{"compound": "bixbyite In₂O₃", "space_group": "Ia3̄", "system": "Rh substituting for In (RhIn), charge +2, spin 1, on the In site with 6 O at a mean 2.18 Å, about Ci symmetry, nucleus: In with 6 O at 2.10 to 2.39 Å, 3.37 Å from the atom with the most spin, mean of 2 alike", "method": "r2SCAN on HSE06 geometries", "¹¹⁵In nuclear quadrupole coupling constant [MHz]": -155, "net spin within the atom's Voronoi cell [electrons]": 0.007}
{"compound": "InGaZnO4", "space_group": "P2/m", "system": "Zn on Ga's site next to a vacancy of O, Ga and Zn ordered in rows, charge 0, spin 1/2, on the O site with 2 Ga and 2 Zn at a mean 1.99 Å, about Cs symmetry, nucleus: In with 6 O at 2.15 to 2.23 Å, 3.56 Å from the atom with the most spin, mean of 2 alike", "method": "PBEsol on HSE06 geometries", "remark": "this charge is never the stable one", "¹¹⁵In nuclear quadrupole coupling constant [MHz]": 178, "net spin within the atom's Voronoi cell [electrons]": 0.004}